DFT results

[transition-state theory on rev-vdW-DF2//r2SCAN+rVV10 (no better than guessing on published processes)] non-crystalline WO3 bearing 4.1 surface OH per nm² to mimic the native oxide of W metal in comparison with non-crystalline SiO2 bearing 4.1 surface OH per nm², initial uptake of tricarbonyl(trimethylenemethane)ruthenium after the inhibitor (dimethylamino)trimethylsilane (100 Pa; a full layer wherever it stays), precursor at 10 Pa (remark: this method missed its lab check on sticking probabilities; first steps on ideal surfaces, not a film's selectivity; one patch of a glass that a learned potential made; the limits are for a further step that takes 1 s or no time; the reference surface relaxed to a lower form; the slab has a lower form; this approach missed its lab check on selectivity; uptake on SiO2 is rough; uptake on oxidised W is rough): lower limit of log10 of the uptake rate on oxidised W over that on SiO2 (150 °C) = -12.5, lower limit of log10 of the uptake rate on oxidised W over that on SiO2 (250 °C) = -12.4, upper limit of log10 of the uptake rate on oxidised W over that on SiO2 (150 °C) = 4.8, upper limit of log10 of the uptake rate on oxidised W over that on SiO2 (250 °C) = 5.4